Simulation summary

At the B3LYP-D4/C-PCM level, the first transition state in the aqueous cleavage of the Si-N bond of Si(SiH3)3-NHSiH3 (a cluster model of silicon-rich nitride) by F⁻ (3 further explicit waters, etchant at 1 mol/L, associative path; at this point: Si-F forms) shows a Si–N distance to the leaving group of 1.771 Å, a magnitude of the imaginary vibrational frequency of 88 cm⁻¹, a r(Si–F, forming) of 2.142 Å and a bond angle between the attacking and departing groups of 84 deg.

At the B3LYP-D4/C-PCM level, the intermediate in the aqueous cleavage of the Si-N bond of Si(NHSiH3)2(NH2)-NH2 (a cluster model of silicon nitride) by HF2⁻ with NH4⁺ (3 further explicit waters, etchant at 1 mol/L, its parts already together, associative path; at this point: adduct) shows a Si–N distance to the leaving group of 2.003 Å, a silicon–fluorine distance in the new bond of 1.735 Å and an angle of the new bond relative to the bond to the leaving group of 179 deg.

At the B3LYP-D4/C-PCM level, the second intermediate in the aqueous cleavage of the Si-N bond of Si(NH$_2$)$_3$-NH$_2$ (a cluster model of silicon nitride) by water (6 further explicit waters, in pure water, associative path; at this point: adduct) shows a Si–N distance to the leaving group of 2.075 Å, a silicon–oxygen distance in the new bond of 1.745 Å and an angle of the new bond relative to the bond to the leaving group of 178 deg.

At the B3LYP-D4/C-PCM level, the fifth transition state in the aqueous cleavage of the Si-N bond of Si(NH2)2-NH in the ring Si(NH2)2NH(SiH2NH) (a cluster model of silicon nitride) by water (helped by H3PO4) (3 further explicit waters, etchant at 1 mol/L, associative path; at this point: H transfer) shows a Si–N distance to the leaving group of 2.052 Å and a magnitude of the imaginary vibrational frequency of 907 cm⁻¹.

At the B3LYP-D4/C-PCM level, the first intermediate in the aqueous cleavage of the Si-N bond of Si(CH3)(OH)2-NHSiH3 (a cluster model of SiCN) by HF2⁻ with NH4⁺ (3 further explicit waters, etchant at 1 mol/L, its parts already together, associative path; at this point: adduct) shows a Si–N distance to the leaving group of 1.739 Å, a silicon–fluorine distance in the new bond of 1.796 Å and an angle of the new bond relative to the bond to the leaving group of 88 deg.

According to B3LYP-D4/C-PCM, the third transition state in the aqueous cleavage of the Si-N bond of Si(NH2)(OH)2-NH2 (a cluster model of silicon nitride) by HF with H3PO4 (3 further explicit waters, etchant at 1 mol/L, its parts already together, associative path; at this point: Si-O breaks) has a Si–N distance to the leaving group of 1.929 Å and a magnitude of the imaginary vibrational frequency of 108 cm⁻¹.

According to B3LYP-D4/C-PCM, the fourth transition state in the aqueous cleavage of the Si-N bond of Si(NH2)2(OH)-NHSiH3 (a cluster model of silicon nitride) by water (2 further explicit waters, in pure water, associative path; at this point: Si-N breaks) has a Si–N distance to the leaving group of 2.424 Å and a magnitude of the imaginary vibrational frequency of 168 cm⁻¹.

At the B3LYP-D4/C-PCM level, the second transition state in the aqueous cleavage of the Si-N bond of Si(OSi(OH)3)(OH)2-NHSiH3 (a cluster model of nitride with silica on it) by HF with H3PO4 (3 further explicit waters, etchant at 1 mol/L, its parts already together, associative path; at this point: Si-N breaks) shows a Si–N distance to the leaving group of 2.406 Å and a magnitude of the imaginary vibrational frequency of 177 cm⁻¹.

At the B3LYP-D4/C-PCM level, the first transition state for cleavage of the Si-N bond in the silicon nitride cluster model Si(OH)$_3$-NH$_2$ by aqueous HF$_2$⁻ (2 further explicit waters, etchant at 1 mol/L, associative path; at this point: Si-F forms) shows a Si–N distance to the leaving group of 1.872 Å, a magnitude of the imaginary vibrational frequency of 131 cm⁻¹, a r(Si–F, forming) of 2.439 Å and a bond angle between the attacking and departing groups of 169 deg.

At the B3LYP-D4/C-PCM level, the first saddle point for aqueous hydrolysis of the Si-N bond of SiF$_3$-N(SiH$_3$)$_2$, a cluster model of silicon nitride, by water (no further explicit waters, etchant at 1 mol/L, associative path; at this point: Si-O forms) shows a Si–N distance to the leaving group of 1.691 Å, a magnitude of the imaginary vibrational frequency of 96 cm⁻¹, a r(Si–O, forming) of 2.320 Å and a bond angle between the attacking and departing groups of 84 deg.

According to B3LYP-D4/C-PCM, the second activated complex formed as HF splits the silicon–nitrogen bond of SiF$_3$-N(CH$_3$)$_2$ (a cluster mimicking SiCN) in aqueous solution (3 further explicit waters, etchant at 1 mol/L, associative path; at this point: 2 H transfers) has a Si–N distance to the leaving group of 1.765 Å and a magnitude of the imaginary vibrational frequency of 606 cm⁻¹.

According to B3LYP-D4/C-PCM, the second intermediate in the aqueous cleavage of the Si-N bond of Si(NH2)2(OH)-NHSiH3 (a cluster model of silicon nitride) by H3PO4 (4 further explicit waters, etchant at 1 mol/L, associative path; at this point: adduct) has a Si–N distance to the leaving group of 1.721 Å.

At the B3LYP-D4/C-PCM level, the fourth transition state in the aqueous cleavage of the Si-N bond of SiF2-NH in the ring SiF2NH(SiH2NH)3 (a cluster model of silicon nitride) by HF (3 further explicit waters, etchant at 1 mol/L, associative path; at this point: 3 H transfers) shows a Si–N distance to the leaving group of 1.842 Å and a magnitude of the imaginary vibrational frequency of 732 cm⁻¹.

At the B3LYP-D4/C-PCM level, the fifth intermediate in the aqueous cleavage of the Si-N bond of SiF3-N(SiH3)2 (a cluster model of silicon nitride) by H3PO4 (2 further explicit waters, etchant at 1 mol/L, associative path; at this point: adduct) shows a Si–N distance to the leaving group of 1.952 Å.

According to B3LYP-D4/C-PCM, the second transition state in the aqueous cleavage of the Si-N bond of SiF2-NH in the ring SiF2NH(SiH2NH) (a cluster model of silicon nitride) by HF2⁻ (3 further explicit waters, etchant at 1 mol/L, associative path; at this point: 2 H transfers) has a Si–N distance to the leaving group of 1.735 Å and a magnitude of the imaginary vibrational frequency of 970 cm⁻¹.

According to B3LYP-D4/C-PCM, the third reaction intermediate for HF$_2$⁻-induced rupture of the Si-N bond in a Si(NH$_2$)$_2$(OH)-NHSiH$_3$ cluster representing silicon nitride, in aqueous solution (2 further explicit waters, etchant at 1 mol/L, associative path; at this point: adduct) has a Si–N distance to the leaving group of 1.997 Å.

At the B3LYP-D4/C-PCM level, the third transition state in the aqueous cleavage of the Si-N bond of Si(CH3)(NH2)2-NHSiH3 (a cluster model of SiCN) by H2F3⁻ (3 further explicit waters, etchant at 1 mol/L, associative path; at this point: Si-F forms) shows a Si–N distance to the leaving group of 1.767 Å, a magnitude of the imaginary vibrational frequency of 126 cm⁻¹, a r(Si–F, forming) of 2.514 Å and a bond angle between the attacking and departing groups of 164 deg.

At the B3LYP-D4/C-PCM level, the first transition state in the aqueous cleavage of the Si-N bond of Si(OPO(OH)2)(OH)2-NHSiH3 (a cluster model of nitride in phosphoric acid) by HF with H3PO4 (3 further explicit waters, etchant at 1 mol/L, its parts already together, associative path; at this point: Si-O forms) shows a Si–N distance to the leaving group of 1.844 Å, a magnitude of the imaginary vibrational frequency of 83 cm⁻¹, a r(Si–O, forming) of 2.525 Å and a bond angle between the attacking and departing groups of 174 deg.

According to B3LYP-D4/C-PCM, the fifth intermediate in the aqueous cleavage of the Si-N bond of Si(NH2)2(OH)-NHSiH3 (a cluster model of silicon nitride) by acid hydrolysis with H3O⁺ (6 further explicit waters, etchant at 1 mol/L, associative path; at this point: adduct) has a Si–N distance to the leaving group of 1.863 Å.

According to B3LYP-D4/C-PCM, the SiF$_3$-NHCH$_3$ cluster model of SiCN at the second transition state of silicon–nitrogen bond scission by OH⁻ in aqueous medium (3 further explicit waters, etchant at 1 mol/L, associative path; at this point: 2 H transfers) has a Si–N distance to the leaving group of 1.699 Å and a magnitude of the imaginary vibrational frequency of 454 cm⁻¹.

At the B3LYP-D4/C-PCM level, the second intermediate in the aqueous cleavage of the Si-N bond of Si(NH2)2(OH)-NH2 (a cluster model of silicon nitride) by two HF (3 further explicit waters, etchant at 1 mol/L, its parts already together, associative path; at this point: adduct) shows a Si–N distance to the leaving group of 1.956 Å, a silicon–fluorine distance in the new bond of 1.651 Å and an angle of the new bond relative to the bond to the leaving group of 87 deg.

At the ωB97X-D3(BJ) level, the transition state of the gas-phase ligand exchange Ta((CH3)3CN)(N(CH3)2)3 + SiH(CH3)3 → TaH((CH3)3CN)(N(CH3)2)2 + Si(CH3)3(N(CH3)2) (via the spin-singlet route) shows a length of the developing silicon–nitrogen bond of 2.16 Å and a Si–N Mayer bond order (forming bond) of 0.45.

According to B3LYP-D4/C-PCM, the second transition state for Si-N bond cleavage in the silicon nitride cluster model Si(NH$_2$)$_2$(OH)-NHSiH$_3$ by HF in water (4 further explicit waters, etchant at 1 mol/L, associative path; at this point: H transfer) has a Si–N distance to the leaving group of 1.888 Å and a magnitude of the imaginary vibrational frequency of 918 cm⁻¹.

According to B3LYP-D4/C-PCM, the first intermediate in the aqueous cleavage of the Si-N bond of Si(OSiH3)3-NHSiH3 (a cluster model of silicon oxynitride) by F⁻ with NH4⁺ (3 further explicit waters, etchant at 1 mol/L, its parts already together, associative path; at this point: adduct) has a Si–N distance to the leaving group of 1.742 Å, a silicon–fluorine distance in the new bond of 1.793 Å and an angle of the new bond relative to the bond to the leaving group of 89 deg.